First-principles data

At the r2SCAN + transition-state theory with a kT/h prefactor level, a Si dangling bond (backed by three Si, a centre of the Pb family) near the interface of Si(001) surface covered with SiO2 (0.9 Å into the Si from interface 1, total charge 0, reaction: Si-Cl + H2O → Si-OH + HCl) (remark: one path at one site in one model; not checked against measurements) shows a log10 of the zero-point-corrected forward rate per second (at 125 °C) of -5.0 and a log10 of the zero-point-corrected forward rate per second (at 400 °C) of 2.6. According to RPBE + transition-state theory with a kT/h prefactor, a Ge DB backed by three O atoms near the Ge(110)/GeO2 interface (2.0 Å into the amorphous GeO2 from interface 2, total charge 0, reaction: Ge• + H2 → Ge-H + H) (remark: one path at one site in one model; an end point may not be fully relaxed; not checked against measurements) has a log10 of the zero-point-corrected forward rate per second (at 125 °C) of -5.2 and a log10 of the zero-point-corrected forward rate per second (at 400 °C) of 2.4. According to HISS + transition-state theory with a kT/h prefactor, an O vacancy near the SiO2/strained-Si0.75Ge0.25(001) interface, strain set by Si (5.7 Å into the amorphous SiO2 from interface 1, total charge 0, reaction: Si-Si + HF → Si-F + H-Si) (remark: one path at one site in one model; an end point may not be fully relaxed; the reactants have a lower arrangement; not checked against measurements) has a log10 of the zero-point-corrected forward rate per second (at 125 °C) of -2.2 and a log10 of the zero-point-corrected forward rate per second (at 400 °C) of 4.2.